{"compound": "tetragonal BCrO4", "space_group": "I-4", "method": "SevenNet-l3i5 (machine-learned potential)", "remark": "without LO-TO splitting", "highest phonon wavenumber at q = 0 (without LO–TO splitting) [cm⁻¹]": 958}
{"compound": "orthorhombic BrI2La", "space_group": "Cmcm", "method": "HSE06+D3", "mean atomic volume [Å^3/atom]": 38.2}
{"compound": "tetragonal BaO4W", "system": "Ru_W defect, 1 in 4", "method": "hybrid DFT (HSE06)", "computed HOMO-LUMO energy gap ΔE_HL [eV]": 2.533, "net spin magnetic moment per cell [μB]": 2, "largest on-site spin moment [μB]": 0.950}
{"compound": "tetragonal HgP2", "space_group": "P4_32_12", "method": "DFT (r2SCAN)", "unit-cell parameter a [Å]": 5.293, "lattice parameter c [Å]": 19.74}